First-principles data

B on Al's site next to Si on Al's site in wurtzite AlN [P63mc] (charge 0, spin 1/2, about C1 symmetry, nucleus: Al with 4 N at 1.89 to 1.92 Å, 3.11 Å from the atom with the most spin) was studied in HSE (remark: the isotropic part lacks core polarization), where its isotropic component of the aluminum-27 hyperfine interaction equals 22.8 MHz and its ²⁷Al anisotropic hyperfine constant b (A∥ = a + 2b) equals 1.53 MHz.

Within r²SCAN on HSE06 geometries, the complex formed by Y at the Al position and interstitial O in α-Al2O3 (charge +2, spin 1, about C1 symmetry, nucleus: Al with 6 O at 1.80 to 2.04 Å, 3.19 Å from the atom with the most spin) (remark: the isotropic part lacks core polarization) is found to have an isotropic component of the aluminum-27 hyperfine interaction of 6.80 MHz and a ²⁷Al anisotropic hyperfine constant b (A∥ = a + 2b) of 2.15 MHz.

The complex formed by Al at the Zr position and an O-site vacancy in ordered Hf0.5Zr0.5O2 [Pc, No. 7] (polar orthorhombic phase, Hf and Zr in alternate (001) planes, charge 0, spin 1/2, on the O site with 2 Hf and 2 Zr at a mean 2.19 Å, about C1 symmetry, nucleus: Al with 6 O at 1.90 to 2.14 Å, part of the defect, 3.8 Å from the atom with the most spin) was studied in HSE (remark: the isotropic part lacks core polarization), where its isotropic component of the aluminum-27 hyperfine interaction equals -0.03 MHz and its ²⁷Al anisotropic hyperfine constant b (A∥ = a + 2b) equals 0.37 MHz.